{"formula": "C5H2N3Cl", "sg": "P1", "xc": "PBE+D3", "ΔE_f [eV/atom]": 0.29}
{"formula": "Ra4TiSi3O12", "sg": "Pm", "xc": "HSE06 hybrid DFT", "ΔE_f [eV/atom]": -2.98}
{"formula": "KTiTaO5", "sg": "P2_1/m", "xc": "r2SCAN meta-GGA", "ΔE_f [eV/atom]": -3.01}
{"formula": "BaN2", "sg": "I4/mmm", "measured": "BaN2 (C2/c): formation enthalpy = -41 kcal/mol (298 K)", "xc": "r2SCAN meta-GGA", "ΔE_f [eV/atom]": -0.68}